Calculated properties

| Compound | Space group | Theory | Remark | Magnetic moment [μ_B/atom] |
|---|---|---|---|---|
| Rh2O3(II)-type Ga₂O₃ | - | r2SCAN | - | 0.00 |
| Ta4W3Ru | Im-3m | r2SCAN | - | 0.00 |
| pyrochlore Dy₂V₂O₇ | - | HSE06 | 4f moments left out | 0.18 |
| tetragonal Zr-Bi compound Zr₃Bi | I4̄ | r2SCAN | - | 0.00 |
| Mg3SeS2 | P-3m1 | HSE06 | - | 0.00 |
| trigonal manganese iron germanide MnFe₅Ge₃ | P3̄1m | r2SCAN | the magnetic order is undecided | 1.25 |
| rhombohedral manganese nitride MnN | R3m | HSE06 | - | 0.00 |
| tetragonal Ti-Cu-Al compound Ti₃Cu₄Al₂ | I4/mmm | r2SCAN | the magnetic order is undecided | 0.09 |
| monoclinic Ba-Pd-Tl compound Ba₃Pd₄Tl₇ | C2/m | r2SCAN | - | 0.00 |
| monoclinic Sm₂(CN₂)₃ | C2/m | HSE06 | 4f moments left out | 0.00 |
| orthorhombic tin tantalum selenide SnTa₂Se₄ | Imm2 | r2SCAN | - | 0.00 |
| orthorhombic PbGeS₂ | Pmc2₁ | r2SCAN+rVV10 | - | 0.00 |
| rhombohedral calcium manganese fluoride CaMnF₆ | R3̄ | r2SCAN+U | the magnetic order is undecided | 0.38 |
| hexagonal Ba₂Zn₂Sb₂O | P6₃/mmc | r2SCAN+rVV10 | - | 0.00 |
| monoclinic Sr-Ni compound Sr₂Ni | C2/m | r2SCAN+rVV10 | the magnetic order is undecided | 0.00 |
| trigonal Mg₂Al₂Se₄S | P3̄m1 | vdW-DF3-opt2 | - | 0.00 |
| triclinic TlTeI₃ | P1 | r2SCAN | - | 0.00 |
| rhombohedral lutetium hafnium nitride LuHfN₂ | R3̄m | r2SCAN | - | 0.00 |
| rhombohedral silver tantalum tungsten oxide AgTaWO₆ | R3 | r2SCAN+rVV10 | - | 0.00 |
| orthorhombic Mg₂(BO₃)F | Pnma | r2SCAN | - | 0.00 |
| YPd4As2 | P42/mnm | r2SCAN | - | 0.00 |
| CuAlTeS | Cc | HSE06 | - | 0.00 |
| orthorhombic lanthanum platinum silicide La₂Pt₃Si | Pmm2 | r2SCAN | - | 0.00 |
| pyrochlore-type La₂Zr₂O₇ | - | r2SCANh | - | 0.00 |